First-principles data

Si2GeGa (space group #8)
functional: r²SCAN
ρ: 4.249 g/cm^3
average nearest-neighbor distance: 2.411 angstrom
unit cell dimension a: 6.605 angstrom
b: 4.596 angstrom
lattice parameter c: 5.529 angstrom
conventional unit-cell parameter β: 112.4 °

Cd2MgSTe2 (space group I-4m2)
functional: r²SCAN
ρ: 4.759 g/cm^3
average nearest-neighbor distance: 2.687 angstrom
unit cell dimension a: 4.470 angstrom
lattice parameter c: 18.73 angstrom
mean distance d_avg of the 4 nearest atoms from the Mg site: 2.777 angstrom

CsZnInBr4Cl2 (space group #5)
functional: HSE
ρ: 3.622 g/cm^3
average nearest-neighbor distance: 2.667 angstrom
unit cell dimension a: 6.665 angstrom
b: 11.94 angstrom
lattice parameter c: 8.128 angstrom
conventional unit-cell parameter β: 93.82 °

PbGeSi6 (space group #8)
functional: r²SCAN
ρ: 4.140 g/cm^3
average nearest-neighbor distance: 2.394 angstrom
unit cell dimension a: 13.24 angstrom
b: 3.981 angstrom
lattice parameter c: 6.927 angstrom
conventional unit-cell parameter β: 99.84 °

SrCaZrPbO6 (space group #146)
functional: GGA-PBEsol
ρ: 6.225 g/cm^3
average nearest-neighbor distance: 2.155 angstrom
unit cell dimension a: 5.791 angstrom
lattice parameter c: 14.39 angstrom
Ca–neighbour distance averaged over the 6 closest atoms: 2.405 angstrom
Sr–neighbour distance averaged over the 6 closest atoms: 2.574 angstrom

Rb2HfF6 (space group #164)
functional: r²SCAN
ρ: 4.993 g/cm^3
average nearest-neighbor distance: 2.201 angstrom
unit cell dimension a: 6.104 angstrom
lattice parameter c: 4.776 angstrom
mean distance d_avg of the 12 nearest atoms from the Rb site: 3.048 angstrom
measured: a = 6.14, c = 4.82 Å (hexagonal, powder, X-ray diffraction card)

Mg3PBr3 (space group #221)
functional: r²SCAN
ρ: 3.572 g/cm^3
average nearest-neighbor distance: 2.713 angstrom
unit cell dimension a: 5.426 angstrom
mean distance d_avg of the 6 nearest atoms from the Mg site: 2.713 angstrom

In2GaN2As (space group #156)
functional: r²SCAN
ρ: 6.279 g/cm^3
average nearest-neighbor distance: 2.206 angstrom
unit cell dimension a: 3.610 angstrom
lattice parameter c: 9.428 angstrom
mean distance d_avg of the 4 nearest atoms from the N site: 2.168 angstrom

Hg2Sn2BiAs3 (space group #5)
functional: r²SCAN
ρ: 7.296 g/cm^3
average nearest-neighbor distance: 2.657 angstrom
unit cell dimension a: 13.83 angstrom
b: 6.216 angstrom
lattice parameter c: 6.379 angstrom
conventional unit-cell parameter β: 117.1 °

cubic perovskite BaZrO3, [001] axis strained uniaxially by +2%
functional: r²SCAN
ρ: 6.105 g/cm^3
average nearest-neighbor distance: 2.278 angstrom
shortest O–neighbor distance in the first coordination shell: 2.094 angstrom
d_max from O to its first coordination shell: 2.145 angstrom
average strain perpendicular to the loading direction: -0.409 %
measured: unstrained BaZrO3 (perovskite type, Pm-3m): density 6.232 g/cm³ (X-ray cell volume)

rock-salt BaTe (space group Fm-3m), +3% biaxial strain in the (110) plane
functional: GGA-PBEsol
ρ: 5.054 g/cm^3
average nearest-neighbor distance: 3.490 angstrom
shortest Ba–neighbor distance in the first coordination shell: 3.490 angstrom
d_max from Ba to its first coordination shell: 3.579 angstrom
lattice strain perpendicular to the (110) planes: -2.184 %
measured: unstrained BaTe (Fm-3m): density 5.13 g/cm³ (298 K)

Ga2AlP3 (space group Cmc21)
functional: r²SCAN
ρ: 3.524 g/cm^3
average nearest-neighbor distance: 2.362 angstrom
unit cell dimension a: 11.55 angstrom
b: 6.668 angstrom
lattice parameter c: 6.345 angstrom
mean distance d_avg of the 4 nearest atoms from the P site: 2.365 angstrom

W2TaMo3 (space group #10)
functional: r²SCAN
ρ: 14.41 g/cm^3
average nearest-neighbor distance: 2.724 angstrom
unit cell dimension a: 2.768 angstrom
b: 4.473 angstrom
lattice parameter c: 7.784 angstrom
conventional unit-cell parameter β: 90.04 °

Ag2ZnAsS4 (space group #121)
functional: r²SCAN
ρ: 4.531 g/cm^3
average nearest-neighbor distance: 2.396 angstrom
unit cell dimension a: 5.426 angstrom
lattice parameter c: 12.06 angstrom
mean distance d_avg of the 4 nearest atoms from the Ag site: 2.534 angstrom

RuPd3Al4 (space group #229)
functional: r²SCAN
ρ: 7.897 g/cm^3
average nearest-neighbor distance: 2.623 angstrom
unit cell dimension a: 6.057 angstrom
Pd–neighbour distance averaged over the 8 closest atoms: 2.623 angstrom
Ru–neighbour distance averaged over the 8 closest atoms: 2.623 angstrom

Ta2Al3 (space group #12)
functional: r²SCAN
ρ: 8.962 g/cm^3
average nearest-neighbor distance: 2.729 angstrom
unit cell dimension a: 9.381 angstrom
b: 3.673 angstrom
lattice parameter c: 6.470 angstrom
conventional unit-cell parameter β: 132.6 °

InGa2SbAs2 (space group #8)
functional: r²SCAN
ρ: 5.482 g/cm^3
average nearest-neighbor distance: 2.517 angstrom
unit cell dimension a: 13.94 angstrom
b: 4.217 angstrom
lattice parameter c: 5.985 angstrom
conventional unit-cell parameter β: 115.1 °

Ti4CN3 (space group #139)
functional: r²SCAN
ρ: 5.288 g/cm^3
average nearest-neighbor distance: 2.107 angstrom
unit cell dimension a: 4.248 angstrom
lattice parameter c: 8.542 angstrom
mean distance d_avg of the 6 nearest atoms from the Ti site: 2.128 angstrom

ZrS2 (space group #227)
functional: r²SCAN
ρ: 3.608 g/cm^3
average nearest-neighbor distance: 2.571 angstrom
unit cell dimension a: 10.46 angstrom
mean distance d_avg of the 6 nearest atoms from the Zr site: 2.571 angstrom
measured: ZrS2 (C6 (CdI2 type), P-3m1): density 3.87 g/cm³ (298 K)

HfIr2B2 (space group #139)
functional: r²SCAN
ρ: 15.78 g/cm^3
average nearest-neighbor distance: 2.218 angstrom
unit cell dimension a: 3.791 angstrom
lattice parameter c: 8.562 angstrom
mean distance d_avg of the 4 nearest atoms from the Ir site: 2.244 angstrom

CdPb4SSe4 (space group I-4m2)
functional: r²SCAN
ρ: 5.838 g/cm^3
average nearest-neighbor distance: 2.846 angstrom
unit cell dimension a: 4.616 angstrom
lattice parameter c: 34.42 angstrom
mean distance d_avg of the 4 nearest atoms from the Pb site: 2.930 angstrom

Mn2FeC6As6 (space group #162)
functional: r²SCAN
ρ: 3.612 g/cm^3
average nearest-neighbor distance: 1.858 angstrom
unit cell dimension a: 7.325 angstrom
lattice parameter c: 6.800 angstrom
mean distance d_avg of the 6 nearest atoms from the Fe site: 1.846 angstrom

Ca2ZnAsSb (space group #36)
functional: r²SCAN
ρ: 4.354 g/cm^3
average nearest-neighbor distance: 2.751 angstrom
unit cell dimension a: 4.323 angstrom
b: 16.05 angstrom
lattice parameter c: 7.524 angstrom
mean distance d_avg of the 4 nearest atoms from the Zn site: 2.682 angstrom

LiTl2AlF6 (space group #225)
functional: HSE
ρ: 6.621 g/cm^3
average nearest-neighbor distance: 2.098 angstrom
unit cell dimension a: 8.235 angstrom
mean distance d_avg of the 6 nearest atoms from the Li site: 2.281 angstrom